First-principles data

DFT (r2SCAN) run on YCu3 (Pmmn), NSP calculation finished: mass per unit volume = 7.03 g/cc, energy of cohesion = 4.12 eV atom⁻¹, total density of states (TDOS) at EF = 0.61 per eV per atom
r²SCAN+rVV10 run on marcasite-type RuSb2 (Pnnm) finished: mass per unit volume = 8.97 g/cc, E_hull (compound itself excluded from the hull) = -153 meV atom⁻¹, energy of cohesion = 4.39 eV atom⁻¹; vs measured: density = 9.063 g/cm³ (loellingite, 298 K)
DFT (r2SCAN) run on Cs2TiMo3O12 (P1) finished: mass per unit volume = 3.48 g/cc, E_hull (compound itself excluded from the hull) = 31 meV atom⁻¹, energy of cohesion = 5.54 eV atom⁻¹
DFT (r2SCAN) run on HgPt2O6 (Pnnm) finished: mass per unit volume = 11.01 g/cc, energy of cohesion = 3.49 eV atom⁻¹, total density of states (TDOS) at EF = 0.593 per eV per atom